| Compound | Case | Theory | net Bader charge on the Ni atom [e] | Σq_Bader over the ligands [e] | Δz of the Ni atom (positive outward) [Å] | Minimum bond length of the Ni atom to the surface [Å] | no. of Ni-surface bonds left |
|---|---|---|---|---|---|---|---|
| NiCl2(10-14) with one added NiCl2 unit | added Ni atom (originally bonded to 4 Cl) carrying 1 NMe3, 1.44 nm² cell | r²SCAN+rVV10 | 1.09 | 0.20 | 0.69 | 2.21 | 3 |